[ωB97M-V/C-PCM//B3LYP-D4] P–O bond cleavage in PH(O)(OCH2CH3)-OCH2CH3 via acid hydrolysis with H3O⁺ in water, 3 further explicit waters, etchant at 1 mol/L, associative path (remark: this method missed its lab check; in ωB97M-V/SMD it lies below a neighboring minimum, so is no barrier from that side; probably too high, as the hydronium must stay beside the bond): free energy of the third transition state (P-O bond breaking with hydrogen transfer) with respect to the isolated reactants at 25 °C = 98.8 kJ mol⁻¹
[r²SCAN+rVV10] amorphous AlF3, ligand transfer F* + AlCl(CH3)2 → CH3* + AlFCl(CH3), which hands CH3 to a top Al atom (originally bonded to 5 F), 1.39 nm² cell (remark: this method missed its lab check on barriers; a higher saddle may lie on the way; one site of one small amorphous model; the barrier may be largely the molecule's release from another site): activation energy Ea, referenced to the adsorbed state = 1.35 eV, transition state energy with respect to the separated reactants = -0.78 eV, ETS − E_products(ads) = 1.13 eV, overall barrier including desorption (largest rise from any state to a later one) = 2.06 eV
[DFT (r2SCAN)] one H atom captured in an O vacancy in a-InGaZnO_x (In:Ga:Zn = 3:2:1), mean over sites (remark: a learned potential made the glass; not checked against measurements; the RPA puts such levels lower in energy; leaves out sites that trap nothing, so probably too deep for the whole film; some of its traps are shallow in r2SCAN, and may ionise in a larger cell): transition level (+/-) below Ec = -0.94 eV, EC − ε(+1/-1) after any downhill hop in each charge state = -1.00 eV
[LAK on r²SCAN geometries] amorphous multicomponent oxide with In, Ga and Zn cations in a mole ratio of 4:1:1, Zn atom (bonded to 4 O; 2.34 Å from the defect) at interstitial H (charge -1; as H on metal; nearest metals Zn at 1.7 Å, Ga at 1.7 Å, Zn at 2.3 Å, Zn at 2.7 Å and Ga at 3.1 Å) (remark: such values missed their lab check; a learned potential made the glass; usually not the lowest form at this charge): ⁶⁷Zn NQCC (C_Q) = 21.0 MHz